Compound & Case & Theory & Remark & Transition level above valence band of 4H-SiC (0/-1) [eV] \\
\hline
Ti on Si's site near the interface of nitrided SiO2 on the polar faces of 4H-SiC & 3.1 Å into the 4H-SiC from interface 1, the Si face, (0001), of 4H-SiC against nitrided SiO2 & HISS & one site in one model & 2.80 \\